Calculated properties

formula	space group	functional	atomic volume [Å³/atom]
Zr₂VMo₅N₃	P4/mmm, tetragonal	r2SCAN meta-GGA	13.3
double perovskite Ba₂YOsO₆	-	r2SCAN meta-GGA	14.7
MoGeBi	I4/mmm, tetragonal	r²SCAN+rVV10	22.7
GeMo₂N₄	Pmn2₁, orthorhombic	r2SCAN meta-GGA	10.8
Cr₇MnSi₁₆	P4/mmm, tetragonal	r2SCAN meta-GGA	11.6
MnZr₃N₅	P2₁/c, monoclinic	r2SCAN meta-GGA	11.8
BaSrPb₂Cd₄O₈	I4/mmm, tetragonal	r2SCAN meta-GGA	15.8
SrV₂O₄Se₂	P1̄, triclinic	r2SCAN meta-GGA	18.0
NiMnO3	R3c	r²SCAN+U	9.4
Zr2PON	Pnma	r²SCAN+rVV10	14.4
ThFeCH	P42/mmc	r2SCAN meta-GGA	13.1
Sc₃GaO₄	P3, trigonal	r2SCAN meta-GGA	14.2
CoTiW2S6	P3m1	r²SCAN+rVV10	16.5
NiCoSnS4	Imma	r²SCAN+rVV10	18.4
Ba₆Si	P1̄, triclinic	r2SCAN meta-GGA	55.2
Sn₂MoO₄	P1, triclinic	r²SCAN+rVV10	18.0
ScMoSbO₆	P1̄, triclinic	r²SCAN+rVV10	14.2
Li₃BaHoO₄	Pnma, orthorhombic	r2SCAN meta-GGA	12.7
ArSe₂	P2, monoclinic	r²SCAN+rVV10	34.6
Ni2TiSiO6	Pna21	r²SCAN+U	10.2
YScF₆	P2₁/m, monoclinic	r2SCAN meta-GGA	11.6
Ni₅CuSbSe₂	I4̄m2, tetragonal	r2SCAN meta-GGA	14.8
niobium sesquioxide (Nb₂O₃)	Pbcn, orthorhombic	r2SCAN meta-GGA	11.0
TaOI2Cl	C2/m	r²SCAN+rVV10	28.1